DFT results

Compound & Case & Method & Remark & Mean bond length of O bound to 2 cations (at the face with the higher vacuum level) [Å] & Mean Bader charge of O bound to 2 cations (at the face with the higher vacuum level) [e] & Mean bond length of O bound to 3 cations (at the face with the higher vacuum level) [Å] & Mean Bader charge of O bound to 3 cations (at the face with the higher vacuum level) [e] & Mean bond length of OH bound to 1 cation (at the face with the higher vacuum level) [Å] & Mean Bader charge of OH bound to 1 cation (at the face with the higher vacuum level) [e] \\
\hline
free-standing (011) slab of nonpolar orthorhombic (Pbcn) Hf0.5Zr0.5O2 with 8 cation layers & 3 H2O adsorbed on each side of the slab per 38 Å² cell, Hf and Zr on alternating planes, indexed to a 4.9 × 5.7 × 5.2 Å bulk cell & r²SCAN+rVV10 & not checked against measurements; sensitive to the arrangement of H & 1.99 & -1.28 & 2.11 & -1.33 & 2.08 & -0.69 \\